DFT results

Calculations on neutral interstitial nitrogen (Nᵢ) in Ta₂W₃Mo₂ (C2/m, monoclinic) (28-atom cell) with r2SCAN yield a displacement d_max of the most displaced host atom of 0.346 angstrom.